Calculated properties

Co2Hf2SbAs in I-42d | r2SCAN | density: 10.83 g/cm³ | energy above competing phases: 28 meV/atom | cohesive energy: 5.33 eV/atom
Be2AcF7 in Cm | r²SCAN+rVV10 | density: 5.44 g/cm³ | energy above competing phases: 52 meV/atom | cohesive energy: 5.70 eV/atom
Ni2P2O7 in C2/m | r2SCAN | density: 4.21 g/cm³ | cohesive energy: 5.25 eV/atom [measured: density 4.1698 g/cm³ (β, single crystal, 853 K, X-ray density, high-temperature Weissenberg X-ray)]
GaScO3 in R-3 | vdW-DF-cx | density: 5.06 g/cm³ | energy above competing phases: 45 meV/atom
Co21MnMoB6 in F-43m | r2SCAN | density: 8.56 g/cm³ | energy above competing phases: 35 meV/atom | cohesive energy: 5.13 eV/atom | states at Fermi level: 0.69 per eV per atom
Rb3Pd8Tl4 in R-3m, no spin | r2SCAN | density: 6.75 g/cm³ | cohesive energy: 2.97 eV/atom | states at Fermi level: 0.40 per eV per atom
Yb2O2Se (ytterbium oxide selenide) in P-3m1 | r2SCAN | density: 9.13 g/cm³ | energy above competing phases: -24 meV/atom | cohesive energy: 5.44 eV/atom | states at Fermi level: 0.94 per eV per atom
FeLu6Sb2 in P-62m | PBE | density: 9.91 g/cm³ | energy above competing phases: -39 meV/atom | cohesive energy: 4.46 eV/atom | states at Fermi level: 0.75 per eV per atom
Li21Co11O32 in C2 | r²SCAN+U | density: 4.24 g/cm³ | energy above competing phases: 18 meV/atom
Pt2BaSb2 in P4/nmm | r2SCAN | density: 10.52 g/cm³ | energy above competing phases: -26 meV/atom | cohesive energy: 4.59 eV/atom | states at Fermi level: 0.55 per eV per atom
AuBrF in C2/m | r2SCAN | density: 7.28 g/cm³ | energy above competing phases: 18 meV/atom | cohesive energy: 2.47 eV/atom
Sc2CS in P63/mmc | r²SCAN+rVV10 | density: 3.65 g/cm³ | cohesive energy: 6.38 eV/atom | states at Fermi level: 0.02 per eV per atom
AuLaO in P4/nmm | PBE | density: 9.27 g/cm³ | energy above competing phases: -19 meV/atom | cohesive energy: 5.69 eV/atom
MnCoTeO6 in P-42_1m | r²SCAN+U | density: 5.91 g/cm³ | energy above competing phases: 27 meV/atom
hexagonal BaZrSe3 in P63/mmc | PBE | density: 5.34 g/cm³ | energy above competing phases: 50 meV/atom | cohesive energy: 4.81 eV/atom | states at Fermi level: 0.119 per eV per atom
FeRb4SbCl12 in P4/mmm | r²SCAN+U+rVV10 | density: 3.20 g/cm³ | energy above competing phases: -38 meV/atom